Calculated properties

CrMoN₂ in P3̄m1
functional: SevenNet-l3i5 (machine-learned potential)
bulk modulus: 277 GPa